[r²SCAN] CsGaOBr2 [Pnma]: net spin moment = 0.0 Bohr magnetons per atom
[r²SCAN] Co2CsS2 [I4/mmm]: volume per atom = 21 Å³/atom
[r2SCAN+rVV10] MgZr2CF4 [P-3m1]: width of the transparency window above the lowest plasmon = 0.05 eV, bandwidth of hyperbolic dispersion = 2.09 eV, C*ab = 40, perceptual lightness L* = 76, a* (CIE 1976 L*a*b*) = 2, b* = 40
[HSE06] calcium pyroniobate (Ca2Nb2O7) [Cc]: calculated E_gap = 3.2 eV; vs observed: Ca2Nb2O7 (phase not stated): band gap = 4.3 eV (powder)
[GGA-PBEsol] Hg2BaSb2 [I4/mmm]: net spin moment = 0.0 Bohr magnetons per atom
[r2SCAN+rVV10, for the best-conducting or the mean polarisation] K2TlTe6 [I4/mmm] (remark: above a zero of ε1 at 4.10 eV that is too damped to count): first plasmon energy Ep (best-conducting or mean polarisation) = 11.95 eV
[r²SCAN] CuLuSi [P-6m2]: calculated E_gap = 0.0 eV
[r2SCAN+rVV10] Hf2ZrN3I3 [Pmmn]: formation energy = -1.7 eV atom⁻¹
[GGA-PBEsol] Pd2CaGe2 [I4/mmm], wavelength: 633, thickness: 10: minimum plasma frequency over polarization directions = 5.22 eV, reflectance at 633 nm = 62 %, plasmonic FOM (−Re ε/Im ε) at 633 nm = 0.71, perceptual lightness L* = 76, a* (CIE 1976 L*a*b*) = 8, b* = 13
[HSE06] NbGaPb2O6 [Amm2]: calculated Eg^dir = 3.24 eV, calculated energy gap including spin-orbit interaction = 3.22 eV
[HSE06+D3] antimony oxychloride (SbOCl) [C2/m]: net spin moment = 0.0 Bohr magnetons per atom
[r2SCAN+rVV10] ThTaN3 [Pnma]: net spin moment = 0.0 Bohr magnetons per atom
[GGA-PBEsol] SrPd2In2 [P4/nmm], wavelength: 633, thickness: 10: C*ab = 20, planar-surface αs = 29 %, light transmittance τv of a layer of thickness 10 nm under daylight illumination = 47 %, bandwidth of hyperbolic dispersion = 0.00 eV, 633 nm reflectivity contrast between light polarizations = 1 points
[r²SCAN] Li2MgIn [Fm-3m]: mass density = 3.42 g cm⁻³, cohesive energy of the solid = 2.09 eV atom⁻¹, DOS(EF) = 0.29 per eV per atom
[r2SCAN+D4] SiNCl [Pmmn]: total (electronic + ionic) dielectric constant = 10
[r2SCAN, of the electrons alone, at long wavelengths] Mg3BN3 [P63/mmc]: refractive index (RI) = 1.958, double refraction = 0.221